- Ir monomer on bare InP(110), including any reaction with the surface: r²SCAN+rVV10 (remark: this method missed its lab check; it reacts with the surface, and a lower structure may well be missing) adatom binding energy Eb, free-atom reference (positive = bound) 6.34 eV
- CH3OH on the Ru(10-15) surface at a 2,4-dimethylpentadienyl precoverage of 1.2 nm⁻², 1.69 nm² cell, dmpd: 2,4-dimethylpentadienyl: r²SCAN+rVV10//rev-vdW-DF2 (remark: the same calculation in rev-vdW-DF2 missed its lab check on clean surfaces; the clean surface's cell may differ in width) ΔE_ads relative to the clean surface (positive = weaker adsorption) 0.08 eV